Calculated properties

Task: estimate the G0W0@ωB97X-D3(BJ)//ωB97X-D3(BJ) result for gaseous Co(MeCp)(chd) (name: (1,3-cyclohexadiene)(methylcyclopentadienyl)cobalt) (remark: not checked against measurements).
Answer: negative of the energy of occupied level 25 relative to vacuum, counted from the highest, degenerate levels grouped 22.3 eV, negative of the energy of occupied level 26 relative to vacuum, counted from the highest, degenerate levels grouped 22.8 eV, negative of the energy of occupied level 27 relative to vacuum, counted from the highest, degenerate levels grouped 23.7 eV, negative of the energy of occupied level 28 relative to vacuum, counted from the highest, degenerate levels grouped 25.9 eV and negative of the energy of occupied level 29 relative to vacuum, counted from the highest, degenerate levels grouped 27.0 eV

Q: What does G0W0@ωB97X-D3(BJ)//ωB97X-D3(BJ) give for gaseous Cu(nacnac)(C2H4) (name: (N,N'-dimethyl-2,4-pentanediiminato)(ethylene)copper) (remark: not checked against measurements)?
A: The negative of the energy of occupied level 25 relative to vacuum, counted from the highest, degenerate levels grouped is 18.0 eV, the negative of the energy of occupied level 26 relative to vacuum, counted from the highest, degenerate levels grouped is 19.6 eV, the negative of the energy of occupied level 27 relative to vacuum, counted from the highest, degenerate levels grouped is 20.8 eV, the negative of the energy of occupied level 28 relative to vacuum, counted from the highest, degenerate levels grouped is 21.8 eV, the negative of the energy of occupied level 29 relative to vacuum, counted from the highest, degenerate levels grouped is 22.3 eV and the negative of the energy of occupied level 30 relative to vacuum, counted from the highest, degenerate levels grouped is 23.3 eV.